Calculated properties

Cs4HF2Br (space group Pmmm) | PET-MAD-S 1.6 (machine-learned potential) (remark: doubtful: the cell and its end members may not have kept one structure) | energy of mixing from Cs4H3Br and Cs4F3Br in the Pmmm structure: 18.11 meV/atom